Calculated properties

At the PBEsol on HSE06 geometries level, Ga on Si's site in alpha-quartz SiO2 (P3221) (charge 0, spin 1/2, about C1 symmetry, nucleus: O with 1 Si at 1.60 Å and 1 Ga at 1.77 Å, 2.79 Å from the atom with the most spin) (remark: HSE06, which gave the structure, may spread the hole too far) shows an isotropic ¹⁷O hyperfine constant A_iso of -6.33 MHz, a ¹⁷O anisotropic hfi parameter (A∥ − a)/2 of -18.4 MHz, an e²qQ/h for ¹⁷O of -3.86 MHz and a Voronoi atomic spin population ρ of 0.118 electrons.
According to PBEsol on HSE06 geometries, Sb on Al's site in α-Al2O3 (R-3c) (charge -3, spin 1/2, about C1 symmetry, nucleus: O with 3 Al at 1.80 to 1.86 Å and 1 Sb at 2.12 Å, 2.12 Å from the atom with the most spin) (remark: this charge is never the stable one) has an isotropic ¹⁷O hyperfine constant A_iso of -59.4 MHz, a ¹⁷O anisotropic hfi parameter (A∥ − a)/2 of -10.1 MHz, an e²qQ/h for ¹⁷O of -1.65 MHz and a Voronoi atomic spin population ρ of 0.077 electrons.
At the HSE06 level, tin on the zinc site neighboring the zinc vacancy (Sn(Zn)–V(Zn)) in zinc monoxide (charge +1, spin 1/2, about C1 symmetry, nucleus: O with 4 Zn at 1.96 to 1.99 Å, 3.0 Å from the atom with the most spin) shows an isotropic ¹⁷O hyperfine constant A_iso of -4.67 MHz, a ¹⁷O anisotropic hfi parameter (A∥ − a)/2 of -6.21 MHz, an e²qQ/h for ¹⁷O of -0.51 MHz, an electric field gradient asymmetry parameter of 0.67, a Voronoi atomic spin population ρ of 0.033 electrons and a l = 0 projected spin population in the atom's PAW sphere of 0.001 electrons.
According to PBEsol on HSE06 geometries, the hafnium vacancy neighboring the oxygen vacancy (V(Hf)–V(O)) in polar orthorhombic hafnium(IV) oxide (Pca2_1) (charge -3, spin 1/2, on the O site with 3 Hf at a mean 2.10 Å, about C1 symmetry, nucleus: O with 3 Hf at 2.05 to 2.16 Å, 2.11 Å from the atom with the most spin) (remark: the electron may be partly the host's own) has an isotropic ¹⁷O hyperfine constant A_iso of -8.96 MHz, a ¹⁷O anisotropic hfi parameter (A∥ − a)/2 of -1.25 MHz, an e²qQ/h for ¹⁷O of 2.07 MHz and a Voronoi atomic spin population ρ of 0.035 electrons.
At the HSE06 level, copper on the titanium site (Cu(Ti)) in rutile (titanium(IV) oxide) (charge 0, spin 3/2, about C1 symmetry, nucleus: O with 3 Ti at 1.91 to 2.00 Å, 3.54 Å from the atom with the most spin, mean of 2 alike) (remark: a lower, rearranged state exists) shows an isotropic ¹⁷O hyperfine constant A_iso of -2.04 MHz, a ¹⁷O anisotropic hfi parameter (A∥ − a)/2 of -1.61 MHz, an e²qQ/h for ¹⁷O of 1.82 MHz, an electric field gradient asymmetry parameter of 0.84, a Voronoi atomic spin population ρ of 0.027 electrons and a l = 0 projected spin population in the atom's PAW sphere of 0.001 electrons.
According to HSE06, silicon on the indium site neighboring an oxygen interstitial (Si(In)–O(i)) in bixbyite diindium trioxide (charge 0, spin 1/2, on the In site with 6 O at a mean 2.19 Å, about C1 symmetry, nucleus: O with 1 Si at 1.68 Å and 3 In at 2.15 to 2.36 Å, 4.56 Å from the atom with the most spin) (remark: this charge is never the stable one) has an isotropic ¹⁷O hyperfine constant A_iso of -9.13 MHz, a ¹⁷O anisotropic hfi parameter (A∥ − a)/2 of -3.96 MHz, an e²qQ/h for ¹⁷O of -2.22 MHz, an electric field gradient asymmetry parameter of 0.44, a Voronoi atomic spin population ρ of 0.021 electrons and a l = 0 projected spin population in the atom's PAW sphere of 0.001 electrons.
According to r2SCAN on HSE06 geometries, an interstitial hydrogen atom neighboring an oxygen interstitial (H(i)–O(i)) in monoclinic zirconium(IV) oxide (P2_1/c) (charge 0, spin 1/2, about C1 symmetry, nucleus: O with 1 O at 2.04 Å, 3 Zr at 2.20 to 2.22 Å and 1 H at 2.31 Å, with the most spin) (remark: this charge is never the stable one; in a test radical the isotropic part was over 25% off the all-electron value) has an isotropic ¹⁷O hyperfine constant A_iso of -87.3 MHz and a ¹⁷O anisotropic hfi parameter (A∥ − a)/2 of -107 MHz.
At the DD-PBE0 on HSE06 geometries level, chromium on the gallium site (Cr(Ga)) in indium gallium zinc oxide (P2/m) (Ga and Zn ordered in rows, charge 0, spin 3/2, about Cs symmetry, nucleus: O with 1 Ga at 1.86 Å, 1 Cr at 1.94 Å and 1 Zn at 2.01 Å, 1.94 Å from the atom with the most spin, mean of 2 alike) shows an isotropic ¹⁷O hyperfine constant A_iso of -7.17 MHz, a ¹⁷O anisotropic hfi parameter (A∥ − a)/2 of 2.14 MHz, an e²qQ/h for ¹⁷O of 4.58 MHz and a Voronoi atomic spin population ρ of 0.038 electrons.